SnAg3 (space group P6_3/mmc, No. 194), neutral point defect N(i), 24-atom cell, Sn-rich / DFT (PBEsol) / formation energy E_f: 2.82 eV
Ti4SiC2Sb (space group P-6m2, No. 187), neutral point defect V(C), 32-atom cell, from the pure elements / r2SCAN+SOC / formation energy E_f: 3.08 eV
LaAuBi (space group P63/mmc), neutral Bi vacancy, 36-atom cell, from the pure elements / hybrid DFT (HSE06) (remark: doubtful: it includes the strain energy of another functional's geometry) / formation energy E_f: 3.04 eV
Sr2YRh4Sb3 (space group P-4m2), neutral Sr-on-Rh antisite (site 3 of 3), 30-atom cell, from the pure elements / r2SCAN+SOC (remark: doubtful: it includes the strain energy of another functional's geometry) / formation energy E_f: 2.94 eV
HfZrVS6 (space group R3), neutral Hf interstitial, 36-atom cell, from the pure elements / PET-OMat-S (machine-learned potential) (remark: doubtful: it includes the strain energy of another functional's geometry) / formation energy E_f: -3.88 eV
W5Nb3 (space group Im-3m, No. 229), neutral point defect V(W) (next to 6 Nb and 2 W), 32-atom cell, Nb-rich / MACE-MPA-0 (machine-learned potential) / formation energy E_f: 3.02 eV
CaV4O8 (space group P1), neutral O interstitial, 26-atom cell, from the pure elements / DFT (PBEsol) (remark: doubtful: the cells may differ in a second way, such as a distortion that only some of them made, so their differences needn't come from the stated change) / formation energy E_f: -1.99 eV
TiTe (space group I41md), neutral C interstitial, 36-atom cell, Ti-rich / PET-OMat-S (machine-learned potential) / formation energy E_f: 1.95 eV
Y5AgCu2 (space group I4/mcm), neutral C interstitial, 32-atom cell, from the pure elements / DFT (PBEsol) / formation energy E_f: -0.03 eV
RhTaZr2 (space group P4/mmm, No. 123), neutral point defect Zr(Ta), 32-atom cell, from the pure elements / DFT (r2SCAN) / formation energy E_f: -0.01 eV
CrCaNaH6 (space group F-43m, No. 216), neutral point defect V(Cr), 36-atom cell, from the pure elements / DFT (r2SCAN) / formation energy E_f: 3.04 eV
Cu3Na2KP2 (space group R-3m, No. 166), neutral point defect V(P), 32-atom cell, from the pure elements / DFT (PBEsol) / formation energy E_f: 2.94 eV